Computed values

Within r²SCAN, Hf2MoNb2N5 (space group #107) (on the lattice of Hf2ZrNb2N5) is found to have an average DOS within approximately ±0.2 eV of the Fermi level of 0.398 states/eV per atom.

Mg6InSn (space group #123) was studied in r2SCAN+rVV10, where its average DOS within approximately ±0.2 eV of the Fermi level equals 0.396 states/eV per atom.

Sn3SiGe4 (space group #215) (+0.8% biaxial strain in the (001) plane) was studied in PBEsol, where its average DOS within approximately ±0.2 eV of the Fermi level equals 0.047 states/eV per atom.

W2Si3C5 (space group #160) (+2% uniaxial strain along [0001], other dimensions held) was studied in PBE, where its average DOS within approximately ±0.2 eV of the Fermi level equals 0.273 states/eV per atom.

SnBi5 (space group P-62m) was studied in r²SCAN (remark: doubtful), where its average DOS within approximately ±0.2 eV of the Fermi level equals 0.554 states/eV per atom.

CoNiSi2 (space group #4) was studied in LDA, where its average DOS within approximately ±0.2 eV of the Fermi level equals 0.416 states/eV per atom.

Within AM05, CdHgSbCl (space group #156) is found to have an average DOS within approximately ±0.2 eV of the Fermi level of 0.225 states/eV per atom and an average band velocity magnitude at EF of 3.870 10⁵ m/s.

Ga2NP (space group #187) was studied in LDA (remark: doubtful), where its average DOS within approximately ±0.2 eV of the Fermi level equals 0.065 states/eV per atom.

Within LDA, Ti (space group Fm-3m) (-3% biaxial strain in the (110) plane) is found to have an average DOS within approximately ±0.2 eV of the Fermi level of 1.693 states/eV per atom and an average band velocity magnitude at EF of 3.505 10⁵ m/s.

Within r²SCAN, ZrTiV2N4 (space group #10) (-1.2% biaxial strain in the (001) plane) (remark: doubtful) is found to have an average DOS within approximately ±0.2 eV of the Fermi level of 0.505 states/eV per atom, an energy relative to the unstrained structure of 4.852 meV atom⁻¹ and an average of the two in-plane principal stresses (tension taken as positive) of -6.504 GPa.

Hf2TiCN2 (space group #44) (+0.75% biaxial strain in the (001) plane) was studied in LAK, where its average DOS within approximately ±0.2 eV of the Fermi level equals 0.307 states/eV per atom.

Within PBEsol, HfTi2CN2 (space group P3m1) (on the lattice of HfZr2CN2) is found to have an average DOS within approximately ±0.2 eV of the Fermi level of 0.429 states/eV per atom, a direction-averaged Drude plasma frequency of 4.688 eV, an ωp (basal plane) of 4.998 eV, a Drude plasma frequency for light polarized along c of 3.998 eV, a bulk resistivity × MFP, directional mean of 11.39 10⁻¹⁶ Ω m² and a product of resistivity and electron mean free path in the ab plane of 10.01 10⁻¹⁶ Ω m².

Within PBEsol, TiNbRu4Al2 (space group P4/mmm) (-2% biaxial strain in the (001) plane) is found to have an average DOS within approximately ±0.2 eV of the Fermi level of 0.569 states/eV per atom, an energy relative to the unstrained structure of 15.44 meV atom⁻¹ and an average of the two in-plane principal stresses (tension taken as positive) of -8.674 GPa.

Nb3MoO6 (space group #146) was studied in rSCAN, where its average DOS within approximately ±0.2 eV of the Fermi level equals 0.648 states/eV per atom.

Within PBE, WAg (space group #221) (at 4 GPa) is found to have an average DOS within approximately ±0.2 eV of the Fermi level of 1.248 states/eV per atom and an average band velocity magnitude at EF of 3.796 10⁵ m/s.

Within PBEsol+SOC, thorium monophosphide (space group #221) is found to have an average DOS within approximately ±0.2 eV of the Fermi level of 0.747 states/eV per atom and an average band velocity magnitude at EF of 5.049 10⁵ m/s.

Within r²SCAN, HgBiS2 (space group #156) is found to have an average DOS within approximately ±0.2 eV of the Fermi level of 0.412 states/eV per atom and an average band velocity magnitude at EF of 4.403 10⁵ m/s.

AuCu3-type YSn3 (-1.2% uniaxial strain along [111]) was studied in optB88-vdW (remark: doubtful), where its average DOS within approximately ±0.2 eV of the Fermi level equals 0.521 states/eV per atom.

Within PBE, CaCuAlSb2 (space group #156) is found to have an average DOS within approximately ±0.2 eV of the Fermi level of 0.100 states/eV per atom.

Within LDA, Nb3Zr2N5 (space group R-3m) is found to have an average DOS within approximately ±0.2 eV of the Fermi level of 0.420 states/eV per atom.

Within PBE, In3GaN4 (space group Pm-3m) (remark: doubtful) is found to have an average DOS within approximately ±0.2 eV of the Fermi level of 0.108 states/eV per atom.

Within PBEsol, Hf2ZrNb2N5 (space group #71) (+2.25% biaxial strain in the (001) plane, other dimensions held) (remark: doubtful: the k-mesh, or the interpolation on it, may be too coarse) is found to have an average DOS within approximately ±0.2 eV of the Fermi level of 0.477 states/eV per atom.

PtPd4 (space group #166) (+2% uniaxial strain along [0001]) was studied in rev-vdW-DF2, where its average DOS within approximately ±0.2 eV of the Fermi level equals 1.975 states/eV per atom.

V3Pb (space group P63/mmc) (+1% biaxial strain in the (0001) plane, other dimensions held) was studied in PBEsol, where its average DOS within approximately ±0.2 eV of the Fermi level equals 1.339 states/eV per atom, its energy relative to the unstrained structure equals 2.623 meV atom⁻¹ and its average of the two in-plane principal stresses (tension taken as positive) equals 2.721 GPa.